C15 HfZn2 (Fd-3m) | DFT (r2SCAN) | field gradient Vzz (Hf): 0.00 ×10²¹ V/m² | field gradient Vzz (Zn): 3.46 ×10²¹ V/m² | field gradient's asymmetry (Zn): 0.00 | quadrupole coupling size (Zn): 10.2 MHz | highest NQR line (Zn): 3.06 MHz
KSr2IO6 (P21/c) | r²SCAN shifted to the HSE06 gap | refractive index at long wavelengths: 1.75 | electronic permittivity: 3.08 | refractive index at 589 nm: 1.78 | birefringence at long wavelengths: 0.018 | birefringence at 589 nm: 0.019 | Abbe number: 51
Rb2CrI6 (Fm-3m) | r²SCAN+U+rVV10 | nearest neighbours (Cr–I): 2.73 Å | nearest neighbours (Rb–I): 3.95 Å
Cd4TeSeS2 (I-42m) | r²SCAN + SOC | valence split off energy: 0.38 eV | valence spin splitting: 0.00 meV | conduction spin splitting: 0.00 meV
Sr3LaMn2Ti2O12 (R-3m) | r²SCAN+U shifted to the HSE06 gap | refractive index at long wavelengths: 2.50 | electronic permittivity: 6.27 | refractive index at 589 nm: 2.88 | birefringence at long wavelengths: 0.492 | birefringence at 589 nm: 1.805 | onset of direct absorption at 1 per μm: 1.97 eV
TlCeMgS3 (Pnma) | r²SCAN+rVV10 | mean Bader charge (Tl): 0.59 e | mean Bader charge (Ce): 1.90 e | mean Bader charge (Mg): 1.67 e | mean Bader charge (S): -1.39 e
Ba2Pd6PtGe (C2/m) | DFT (r2SCAN) | permittivity at 633 nm (ε1): 0.81 | permittivity at 633 nm (ε2): 22
Zr2PdGa (P4/mmm) | DFT (r2SCAN) | resistivity times mean free path along worst axis: 14.3 ×10⁻¹⁶ Ω m²
Ni2Zn (P-3m1) | DFT (r2SCAN) | permittivity at 633 nm (ε1): -8.5 | permittivity at 633 nm (ε2): 20
Mo2P4O15 (P21) | r²SCAN+U | gap slope with pressure: -16.4 meV/GPa | computed gap slope with log volume: 0.63 eV | computed least direct gap slope with log volume: 0.66 eV | log moment slope with log volume: 0.05 | hydrostatic bulk modulus: 38.4 GPa
ordered Hf0.5Ti0.5Pd2 (C2/m) | DFT (r2SCAN) | elastic constant (C11): 295 GPa | elastic constant (C12): 137 GPa | elastic constant (C13): 96.0 GPa | elastic constant (C22): 253 GPa | elastic constant (C23): 134 GPa | elastic constant (C33): 294 GPa
BaNiIn4 (Cmcm) | DFT (r2SCAN) | elastic constant (C44): 30.7 GPa | elastic constant (C55): 41.5 GPa | elastic constant (C66): 34.8 GPa